First-principles data

non-crystalline InGaZnO4, Zn atom (bonded to 4 O; 2.11 Å from the defect) at an O vacancy (charge +2; the missing O was bonded to 1 In, 1 Ga and 2 Zn; nearest metals Ga at 2.0 Å, Zn at 2.1 Å, Zn at 2.2 Å, In at 2.4 Å and Ga at 3.5 Å) by LAK on r²SCAN geometries (remark: such values missed their lab check; a learned potential made the glass) => ⁶⁷Zn quadrupolar coupling constant C_Q 24.2 MHz